DFT results

Σ21 (4-21)[11-2] symmetric tilt grain boundary in bcc W | PBEsol (remark: not checked against measurements) | separation work 5.30 J m⁻²
the hcp Ru(0001) / 3.5 Si atoms per nm² / hcp Ru(0001) junction, listed from the bottom up, close-packed rows parallel | r2SCAN (remark: this method missed its lab check; an idealized interface; the parted faces rebuild) | W_sep,min 4.98 J m⁻²
(110)-oriented θ-CuAl2 (Al-terminated)–Cl–θ-CuAl2 (Al2-terminated) sandwich with 11.5 interlayer atoms per nm², stacking from bottom to top, close-packed rows parallel | RPBE (remark: the same calculation in r2SCAN missed its lab check; an idealized interface; a small or negative work is unsure; a lower structure may exist) | W_sep,min -0.01 J m⁻²
(32-53) twin boundary in WC-type TaN | PBEsol (remark: not checked against measurements; a lower structure may exist) | separation work 3.87 J m⁻²
asymmetric Σ3 (55-7)/(-1-13) [1-10] tilt boundary in diamond-cubic silicon | r2SCAN (remark: not checked against measurements; a lower structure may exist; may not be converged; the boundary was relaxed in a higher electronic state) | separation work 2.53 J m⁻²
(-311) twin boundary in the monoclinic phase of HfO2 | r2SCAN (remark: not checked against measurements) | separation work 2.31 J m⁻²
Σ57 (227)[1-10] symmetric tilt grain boundary in fcc Ir | r2SCAN (remark: not checked against measurements; the cut leaves faces that lie above the crystal's plain ones) | separation work 5.16 J m⁻²
Σ3 (110)/(114)[1-10] asymmetric tilt grain boundary in L12 Al3Sc | RPBE (remark: not checked against measurements; a lower structure may exist) | separation work 2.11 J m⁻²